We ran rev-vdW-DF2 on CH3 adsorbed on Mo(321) precovered with 3.0 (CH3)3CN per nm² (1.67 nm² cell) (remark: the layer has a lower arrangement that the search missed; the search may have missed a lower arrangement of the layer) and found that its net Bader charge of the adsorbate is -0.47 e, its change in surface work function after adsorption is -0.03 eV and its harmonic ν_max of the adsorbate is 2981 cm⁻¹.